r²SCAN predicts that Zr<sub>3</sub>HfSe<sub>4</sub>H<sub>8</sub> [R3m] has a formation enthalpy of -0.9 eV atom⁻¹.
r2SCAN+SOC gives substitutional Au on the Cu site (Au<sub>Cu</sub>) in Cu<sub>4</sub>AgTi [F-43m] (site fraction 1/16) (remark: doubtful: it includes the strain energy of another functional's geometry) a substitution energy of -0.1 eV.
GGA-PBEsol predicts that Al<sub>4</sub>OsFe [Pmc2<sub>1</sub>] has a net spin moment of 0.0 μB/atom.
MACE-MPA-0 (machine-learned potential) predicts that AgAu3O4 [P-1] has a transverse acoustic velocity v<sub>T</sub> in polycrystalline form of 1.442 km s⁻¹ and a θ<sub>D</sub>^el of 189.5 K.
GGA-PBEsol gives substitutional Mg on the Zn site (Mg<sub>Zn</sub>) in antiperovskite ZnNi<sub>3</sub>C (site fraction 1/8) a substitution energy of -0.7 eV.
BEEF-vdW predicts that Y8TeSeS6 [Immm] has a mean density of states in a window of roughly ±0.4 eV centred on E<sub>F</sub> of 0.385 states/eV per atom and an enthalpy of mixing ΔH<sub>mix</sub> from the Cmmm end members Y<sub>4</sub>SeS<sub>3</sub> and Y<sub>4</sub>TeS<sub>3</sub> of 1.895 meV/atom.
PET-MAD-S 1.6 (machine-learned potential) gives Sn<sub>4</sub>ZnPt<sub>3</sub>La<sub>2</sub> [P-4m2] a volume per atom of 23 Å³ per atom.
r²SCAN predicts that the (001) face of WMg<sub>3</sub>N<sub>3</sub> [Cmcm] (slab thickness = 11.1 Å) has a work function of 3.3 eV.
HSE06 predicts that NiMn<sub>3</sub>Ta<sub>2</sub> [R-3m] has a mean density of states in a window of roughly ±0.4 eV centred on E<sub>F</sub> of 0.549 states/eV per atom.
LDA gives Sr<sub>3</sub>As<sub>2</sub> [Immm] a formation enthalpy of -1.1 eV atom⁻¹. Measurements on Sr3As2 (phase not stated) find a formation enthalpy of -147.3 kcal/mol (298 K).
HSE06 gives chalcopyrite ZnGeSb<sub>2</sub> a hole effective mass (harmonic mean over directions) of 0.071 m_0.
GGA-PBEsol gives Os<sub>4</sub>YLa [F-43m] a mean density of states in a window of roughly ±0.4 eV centred on E<sub>F</sub> of 1.096 states/eV per atom.
SevenNet-l3i5 (machine-learned potential) gives the (110) surface of Y5IrZn4 [P4/mmm] (7.4 Å film) a surface formation energy of 0.7 J m-2.
r²SCAN predicts that neutral antisite Sc on the Al sublattice (Sc<sub>Al</sub>) in Al<sub>2</sub>FeSc [P4/mmm] (32-atom supercell) (remark: doubtful: it relaxed to a cell whose proportions differ from the given one's by over 8%) has a mean density of states in a window of roughly ±0.4 eV centred on E<sub>F</sub> of 0.552 states/eV per atom, a spin polarization near the Fermi level of -3.30 %, a net spin magnetization integrated over the cell of 20.91 μB and a highest spin moment of any atom of 2.343 μB.
DD-r2SCANH gives a neutral Te vacancy (V<sub>Te</sub>) (site 2 of 2) in Ba<sub>4</sub>SeTe<sub>3</sub> [Cmmm] (32-atom supercell) (remark: doubtful) a calculated maximum gap around the Fermi energy of 1.195 eV.
PBEsol+SOC predicts that CrEuO<sub>4</sub> [I4<sub>1</sub>/amd] has a net spin moment of 1.2 μB/atom.